Calculated properties

HISS predicts that IrAl7Pd8 (space group P1) (far configuration) (remark: doubtful: it includes the strain energy of another functional's geometry) has a defect–defect interaction energy (negative if attractive) of -0.484 eV.
GGA-PBEsol predicts that Sn2Zn2Cu4SeS7 (space group Cc) (far configuration) has a defect–defect interaction energy (negative if attractive) of -0.018 eV.
GGA-PBEsol gives Sn16Ga2Ag9 (space group Cm) (dopants on nearby sites) (remark: doubtful) a defect–defect interaction energy (negative if attractive) of 0.015 eV.
r²SCAN predicts that Ga6AuCu5Mn6 (space group P-62m) (middle pair) (remark: doubtful) has a defect–defect interaction energy (negative if attractive) of 0.009 eV.
SOGGA gives Al4Pt11Sn (space group Pm) (far configuration) (remark: doubtful: it includes the strain energy of another functional's geometry) a defect–defect interaction energy (negative if attractive) of 0.604 eV.
MACE-MPA-0 (machine-learned potential) predicts that Hf4PtAu7Al4 (space group Imm2) (close pair) has a defect–defect interaction energy (negative if attractive) of -0.038 eV.
PBEsol+D3(BJ) predicts that Bi3Sb3O3AsS5 (space group Cm) (dopants on nearby sites) (remark: doubtful: it includes the strain energy of another functional's geometry) has a defect–defect interaction energy (negative if attractive) of 0.051 eV.
r²SCAN predicts that ScAg3As2O7N (space group Cm) (far pair) (remark: doubtful: the reference from which the result counts may be unsound) has a defect–defect interaction energy (negative if attractive) of -0.467 eV.
mBEEF predicts that Ru7SSi8 (space group P1) (middle pair) (remark: doubtful: it includes the strain energy of another functional's geometry) has a defect–defect interaction energy (negative if attractive) of -0.982 eV.
HISS predicts that Ga2Ag4LaCa5 (space group P4/mmm) (middle pair) (remark: doubtful: it includes the strain energy of another functional's geometry) has a defect–defect interaction energy (negative if attractive) of -0.167 eV.
SevenNet-l3i5 (machine-learned potential) predicts that Ga3NiFe8 (space group P1) (dopants on nearby sites) (remark: doubtful: the cells may differ in a second way, such as a distortion that only some of them made, so their differences needn't come from the stated change) has a defect–defect interaction energy (negative if attractive) of 0.095 eV.
GFN1-xTB (tight binding) gives Ga13Si2Al5B5As25 (space group Cm) (middle pair) a defect–defect interaction energy (negative if attractive) of 0.190 eV.
PET-OMat-S (machine-learned potential) predicts that Zn4Cd2Be6Te11Br (space group Cm) (dopants on nearby sites) has a defect–defect interaction energy (negative if attractive) of 0.278 eV.
r²SCAN gives Y2K4Sb2Se7I (space group Cm) (far configuration) (remark: doubtful) a defect–defect interaction energy (negative if attractive) of -0.691 eV.
SG4 predicts that In6Ga2P2As5Te (space group Cm) (close pair) (remark: doubtful: it includes the strain energy of another functional's geometry) has a defect–defect interaction energy (negative if attractive) of 0.289 eV.
vdW-DF3-opt1 predicts that YSb7 (space group Pm) (far configuration) (remark: doubtful: it includes the strain energy of another functional's geometry) has a defect–defect interaction energy (negative if attractive) of -0.339 eV.
GGA-PBEsol gives Mo7CuN8 (space group Aem2) (middle pair) (remark: doubtful: the reference from which the result counts may be unsound) a defect–defect interaction energy (negative if attractive) of 0.044 eV.
PET-OMat-S (machine-learned potential) gives Hf2Ti7MnNb2N12 (space group I4mm) (middle pair) a defect–defect interaction energy (negative if attractive) of -0.203 eV.
optPBE-vdW gives Cd11Sr2C13N26 (space group P-1) (far configuration) (remark: doubtful: it includes the strain energy of another functional's geometry) a defect–defect interaction energy (negative if attractive) of -0.039 eV.
rMS-RPBEl predicts that Mg7CdRh4 (space group C2/m) (close pair) (remark: doubtful: it includes the strain energy of another functional's geometry) has a defect–defect interaction energy (negative if attractive) of 0.026 eV.
r²SCAN+D3(BJ) gives Al4Sc4SO11 (space group P1) (far configuration) (remark: doubtful: the cell isn't fully relaxed) a defect–defect interaction energy (negative if attractive) of -0.544 eV.
SevenNet-l3i5 (machine-learned potential) predicts that SnTi17 (space group Pmmm) (middle pair) has a defect–defect interaction energy (negative if attractive) of -0.006 eV.
HSE predicts that CoZn5Hf6N2 (space group R-3m) (far configuration) (remark: doubtful: it includes the strain energy of another functional's geometry) has a defect–defect interaction energy (negative if attractive) of -0.158 eV.
GGA-PBEsol predicts that Ga4In4Te7I (space group Imma) (far configuration) (remark: doubtful) has a defect–defect interaction energy (negative if attractive) of 0.051 eV.
GGA-PBEsol gives Sn3AlAu2Ag10 (space group Pmm2) (far configuration) a defect–defect interaction energy (negative if attractive) of 0.151 eV.
GGA-PBEsol predicts that Cu4Zn2Si2TeSe7 (space group P1) (close pair) (remark: doubtful: the reference from which the result counts may be unsound) has a defect–defect interaction energy (negative if attractive) of 0.123 eV.
GGA-PBEsol gives Al4PbTi11O2 (space group Pm) (far configuration) a defect–defect interaction energy (negative if attractive) of -0.368 eV.
HSE predicts that Mg4Al2Ta2SeN7 (space group Cm) (close pair) (remark: doubtful: it includes the strain energy of another functional's geometry) has a defect–defect interaction energy (negative if attractive) of 0.783 eV.
HSE predicts that Ga5NaS9 (space group P1) (dopants on nearby sites) (remark: doubtful: it includes the strain energy of another functional's geometry) has a defect–defect interaction energy (negative if attractive) of 0.612 eV.
r²SCAN+D4 gives Al6Ga10PSe13S2 (space group P3m1) (middle pair) (remark: doubtful: the reference from which the result counts may be unsound) a defect–defect interaction energy (negative if attractive) of -0.337 eV.
rVV10 predicts that Ge3Bi10Se2Te21 (space group P3) (far pair) (remark: doubtful: the reference from which the result counts may be unsound) has a defect–defect interaction energy (negative if attractive) of -0.218 eV.
vdW-DF-cx predicts that Sn3Ge6Si14P (space group P1) (dopants on nearby sites) (remark: doubtful: it includes the strain energy of another functional's geometry) has a defect–defect interaction energy (negative if attractive) of 0.697 eV.